DFT results

B3LYP-D4/C-PCM run on aqueous-phase intermediate of the oxidation of GeH2(OH)-SiH3, a SiGe cluster model, at its Ge-Si bond by H2SO5, 3 further explicit waters, etchant at 1 mol/L, its parts already together, multistep oxidation; at this point: with the bond whole finished: distance between the central Ge and the leaving Si = 2.385 Å